Calculated properties

## Rb3HgMn2Cl9 (P-3m1)
r2SCAN+U+rVV10 results
calculated band gap: 2.06 eV

## MoNa3O4Cl (P4/nmm)
HSE06 results
calculated band gap: 5.88 eV

## VFrBr3 (P63/mmc)
r2SCAN+U+rVV10 results
calculated band gap: 3.14 eV

## Tl6MoO12 (R-3)
HSE06 results
calculated band gap: 1.45 eV